compound; space group; system; method; remark; result
Sb4Sn3Ge5; P2; -; PBEsol; -; electronic density of states near the Fermi level (within about 0.4 eV) 0.456 states/eV per atom
orthorhombic GeNi; Pnma, No. 62; (010) facet, d_slab = 5.1 Å; PBEsol; -; electronic density of states near the Fermi level (within about 0.4 eV) 0.548 states/eV per atom
ordered NiGe0.25Si0.75; R3, No. 146; Al-on-Ge substitution (Al_Ge), sublattice concentration 1/4; PBEsol; -; electronic density of states near the Fermi level (within about 0.4 eV) 0.369 states/eV per atom
ordered Hf0.5Ti0.5Si2; P-1, No. 2; -; PBEsol; -; electronic density of states near the Fermi level (within about 0.4 eV) 0.269 states/eV per atom
W5Ge3; P63/mcm; -; LDA; -; electronic density of states near the Fermi level (within about 0.4 eV) 0.701 states/eV per atom
AlNTi2; P63/mmc, No. 194; -; PBE; -; electronic density of states near the Fermi level (within about 0.4 eV) 0.445 states/eV per atom
hexagonal ReB2; P63/mmc; -; r2SCAN; -; electronic density of states near the Fermi level (within about 0.4 eV) 0.209 states/eV per atom
AlRu; P4/mmm, No. 123; Au-on-Ru substitution (Au_Ru), +3% biaxial strain in the (001) plane, 1/16 doping; PBEsol; -; electronic density of states near the Fermi level (within about 0.4 eV) 0.667 states/eV per atom
Ir5Ru3; Amm2, No. 38; Cu-on-Ru substitution (Cu_Ru) (site 1 of 3), 8.33% Cu substitution; PBEsol; -; electronic density of states near the Fermi level (within about 0.4 eV) 0.970 states/eV per atom
CIn2O; P3m1, No. 156; Cl-on-O substitution (Cl_O), sublattice concentration 1/9; r2SCAN; -; electronic density of states near the Fermi level (within about 0.4 eV) 0.136 states/eV per atom
ordered Sn0.25Si0.75; P-6m2, No. 187; -; r2SCAN; doubtful: the k-mesh, or the interpolation on it, may be too coarse; electronic density of states near the Fermi level (within about 0.4 eV) 0.077 states/eV per atom
SrCa3Mg8; P3m1; -; PBE; doubtful; electronic density of states near the Fermi level (within about 0.4 eV) 0.729 states/eV per atom
WTiTe4; P-6m2; Sb substituting for Te (next to 3 W), 1 in 16; LDA; -; electronic density of states near the Fermi level (within about 0.4 eV) 0.583 states/eV per atom
Sn2Si3C4Ge; P3m1; neutral C vacancy (next to 3 Si and 1 Sn), 40-atom cell; LDA; -; electronic density of states near the Fermi level (within about 0.4 eV) 0.150 states/eV per atom
STaTe; I-4m2, No. 119; neutral Ta vacancy (V_Ta), 24-atom host supercell; LDA; doubtful; electronic density of states near the Fermi level (within about 0.4 eV) 0.466 states/eV per atom
ordered NbAs0.5P0.5; Imm2, No. 44; neutral As-on-Nb antisite (As_Nb) (next to 2 As and 4 P), 36-atom host supercell; r2SCAN+SOC; -; electronic density of states near the Fermi level (within about 0.4 eV) 0.356 states/eV per atom
HgY; Pm-3m, No. 221; neutral Y vacancy (V_Y), 32-atom host supercell; LDA; -; electronic density of states near the Fermi level (within about 0.4 eV) 0.914 states/eV per atom
hexagonal NiSe; P63/mmc, No. 194; Co-on-Ni substitution (Co_Ni), sublattice concentration 1/16; PBE; -; electronic density of states near the Fermi level (within about 0.4 eV) 0.731 states/eV per atom
NbSe3TeW; Pm, No. 6; Sb-on-Te substitution (Sb_Te) (next to 3 W), sublattice concentration 1/4; PBE+D3(BJ); doubtful; electronic density of states near the Fermi level (within about 0.4 eV) 0.546 states/eV per atom
ordered Zr0.5Ti0.5C; P4/mmm, No. 123; neutral C vacancy (V_C) (next to 4 Ti and 2 Zr), 32-atom host supercell; PBE; -; electronic density of states near the Fermi level (within about 0.4 eV) 0.263 states/eV per atom
B6Co21Fe2; Fm-3m, No. 225; -; PBE; -; "electronic density of states near the Fermi level (within about 0.4 eV) 1.055 states/eV per atom; spin polarization ratio near the Fermi energy -52.84 %; largest local spin magnetic moment μ_spin 2.859 Bohr magnetons"
As2CdGe; Amm2, No. 38; Al-on-Ge substitution (Al_Ge) (site 2 of 2), sublattice concentration 1/8; PBE; -; electronic density of states near the Fermi level (within about 0.4 eV) 0.288 states/eV per atom
Al5Ni; Cmmm, No. 65; -; optB88-vdW; -; electronic density of states near the Fermi level (within about 0.4 eV) 0.442 states/eV per atom
cubic BaO3Pb; Pm-3m, No. 221; -; PBEsol; doubtful; electronic density of states near the Fermi level (within about 0.4 eV) 0.111 states/eV per atom